First-principles data

InGaZnO4 (amorphous, low density, 5.24 g/cm³), O atom (bonded to 2 In and 1 Zn; 3.93 Å from the defect) at an O vacancy holding one H (charge +1; as H on metal; the missing O was bonded to 1 In, 2 Ga and 1 Zn; nearest metals Ga at 2.0 Å, Ga at 2.0 Å, Zn at 2.1 Å, In at 2.4 Å and Zn at 3.7 Å); LAK on r2SCAN geometries (remark: such values missed their lab check; a learned potential made the glass; the structure isn't a minimum in HSE06); C_Q(¹⁷O): 5.05 MHz